First-principles data

DFT-LDA gives trigonal SnB₂O₃F₂ (P31m, trigonal) an elastic constant C13 of 35.04 GPa, an elastic constant C33 of 117.3 GPa, an elastic constant C44 of 48.64 GPa, a Poisson's ratio (Hill average) of 0.213, a longitudinal speed of sound in a polycrystal of 6.202 km/s and a transverse speed of sound in a polycrystal of 3.746 km/s.

r²SCAN predicts that rhombohedral AgAuO₂ (R-3m, rhombohedral) (on the lattice of ScAgO2) has a mean distance to the nearest neighbour of 2.069 Å and a mean distance from the Au site to its 6 nearest neighbours of 2.134 Å.

PET-OMAD-S (machine-learned potential) gives Sc5Ge3 (P63/mcm) (+0.8% uniaxial strain along [1-100]) a volume of 20 Å³ per atom.

BEEF-vdW gives tetragonal Ru₆Nb₂Ta₃Ti (P4mm, tetragonal) a volume of 16 Å³ per atom.

HSE06+D3 gives orthorhombic CTe₂ (Pbcn, orthorhombic) a density of 3.826 g/cm³, a lattice constant a of 6.614 Å, a lattice constant b of 8.592 Å and a lattice constant c of 8.162 Å.

GGA-PBEsol gives tetragonal Ge₄SSeTe₂ (I-42m, tetragonal) a formation energy of 0.1 eV per atom.

r²SCAN gives FePt3Cd2 (P4/mmm) a formation energy of -0.4 eV per atom.

PET-OMat-S (machine-learned potential) predicts that monoclinic Al₂Cu₆CoRu₃ (Cm, monoclinic) (+1.5% uniaxial strain along [010]) has an energy relative to the unstrained cell of 0.168 meV/atom and a uniaxial stress, positive in tension of 0.402 GPa.

DD-r²SCANH gives monoclinic Ti₂La₂O₇ (C2/m, monoclinic) a theoretical smallest direct gap of 6.806 eV. In the lab, Ti2La2O7 (monoclinic perovskite, P21) shows a band gap of 3.8 eV.

HLE17 gives NaFe2BiO6 (R3) (no spin) a density of states within about 0.2 eV of the Fermi level of 1.427 states/eV per atom.

MACE-MPA-0 (machine-learned potential) predicts that trigonal K₅RbAs₂ (P3m1, trigonal) has a lowest optical phonon at the zone centre (negative if imaginary) of 46.98 cm⁻¹.

PET-OMAD-S (machine-learned potential) predicts that K2CdSnI6 (R3) has a volume of 41 Å³ per atom.

HSE gives Cs2Mg2Zn6As3P3 (C2) (C2 order with 73% unlike pairs) a lattice constant a of 8.328 Å, a lattice constant b of 21.26 Å, a lattice constant c of 5.947 Å, a density of 4.520 g/cm³, a mean distance to the nearest neighbour of 2.631 Å and a β of the conventional cell of 134.4 °.

LDA (VWN) gives trigonal BeHgMgS₃ (P3m1, trigonal) a theoretical smallest direct gap of 0.920 eV.

WC gives orthorhombic MoCr₄V₂Ta (Pmmm, orthorhombic) a theoretical band gap of 0.0 eV.

r²SCAN predicts that rhombohedral B₅P₂As₂Sb (R3m, rhombohedral) has a density of 4.690 g/cm³, a mean distance to the nearest neighbour of 2.021 Å, a lattice constant a of 3.383 Å, a lattice constant c of 41.54 Å and a mean distance from the B site to its 4 nearest neighbours of 2.075 Å.